Simulation summary

| crystal | system | method | remark | result |
|---|---|---|---|---|
| a free-standing (111) film of 5 cation layers cut from monoclinic (P21/c) HfO2 | at +1.5% biaxial strain, bare | LDA on r²SCAN+rVV10 geometries | not checked against measurements | surface energy (mean of both faces, relative to the equally strained crystal) 1.70 J/m2; energy relative to the bulk monoclinic (P21/c) phase without strain 560.1 meV per cation; energy of the equally strained crystal that it was cut from relative to the bulk monoclinic (P21/c) phase without strain 30.3 meV per cation; magnitude of the difference between its faces' vacuum levels 0.00 eV |
| free-standing (112) slab of tetragonal (P42/nmc) ZrO2 with 6 cation layers | Miller indices referred to a 3.6 × 3.6 × 5.2 Å cell, clean surface, symmetry-constrained | r²SCAN+rVV10 | not checked against measurements; keeps its phase only while its symmetry is held | surface energy (mean of both faces) 1.92 J/m2; energy relative to the bulk monoclinic (P21/c) phase 799.3 meV per cation; energy above the lowest structure found for this film 43 meV per cation; magnitude of the difference between its faces' vacuum levels 0.00 eV |